We ran DFT (PBEsol) on the (11-20) surface of Ca2NI in R-3m (7.5 Å film) and found that its calculated energy band gap is 1.4 eV.